| crystal | symmetry | system | theory | remark | result |
|---|---|---|---|---|---|
| cubic Rh | Fm-3m | adsorbed atomic H on the (111) surface, (332) vicinal, no reconstruction, step B (close-packed, triangular microfacet), 12.3 Å terraces, 1 H/8.0 Å of step | RPBE on rescaled PBEsol geometries | the same calculation in r2SCAN+rVV10 missed its lab check; the binding is too near zero to tell its sign | step-edge binding energy Eb (most favourable terrace site to most favourable step site, positive for attraction to the step) 0.03 eV; change in step formation energy per unit length when H moves from a terrace site to a step site -3 meV/Å; log10 enrichment factor of the preferred step site over the preferred terrace site from dilute-limit Boltzmann statistics at 25 °C 0.5; log10 enrichment factor of the preferred step site over the preferred terrace site from dilute-limit Boltzmann statistics at 200 °C 0.3; log10 enrichment factor of the preferred step site over the preferred terrace site from dilute-limit Boltzmann statistics at 400 °C 0.2 |
| cubic Mo | Im-3m | solute Zn on the (110) surface, (5 4 -1) vicinal without reconstruction, 11.5 Å wide terraces separated by steps running along [1-11], Zn–Zn spacing 8.1 Å parallel to the steps | RPBE on rescaled PBEsol geometries | the same calculation in r2SCAN+rVV10 missed its lab check | step-edge binding energy Eb (most favourable terrace site to most favourable step site, positive for attraction to the step) 0.24 eV; change in step formation energy per unit length when Zn moves from a terrace site to a step site -29 meV/Å; log10 enrichment factor of the preferred step site over the preferred terrace site from dilute-limit Boltzmann statistics at 25 °C 4.0; log10 enrichment factor of the preferred step site over the preferred terrace site from dilute-limit Boltzmann statistics at 200 °C 2.5; log10 enrichment factor of the preferred step site over the preferred terrace site from dilute-limit Boltzmann statistics at 400 °C 1.8 |
| cubic Cu | Fm-3m | adsorbed atomic I on the (111) surface, close-packed A step (square microfacet), unreconstructed vicinal (557) surface, terrace width 12.4 Å, one I per 7.6 Å of step length | r2SCAN+rVV10 on rescaled PBEsol geometries | this method missed its lab check | step-edge binding energy Eb (most favourable terrace site to most favourable step site, positive for attraction to the step) 0.22 eV; change in step formation energy per unit length when I moves from a terrace site to a step site -29 meV/Å; log10 enrichment factor of the preferred step site over the preferred terrace site from dilute-limit Boltzmann statistics at 25 °C 3.7; log10 enrichment factor of the preferred step site over the preferred terrace site from dilute-limit Boltzmann statistics at 200 °C 2.3; log10 enrichment factor of the preferred step site over the preferred terrace site from dilute-limit Boltzmann statistics at 400 °C 1.6 |